Calculated properties

Pu₂NiNaS₄ (Cmcm) | r²SCAN | E_f -1.66 eV atom⁻¹
Sn₂Pd₈Ge (Immm) | r²SCAN | E_f -0.46 eV atom⁻¹
BaInAs₂O₈ (C2/m) | r²SCAN | E_f -1.74 eV atom⁻¹
TaMoGaC (P-3m1) | r²SCAN | E_f -0.35 eV atom⁻¹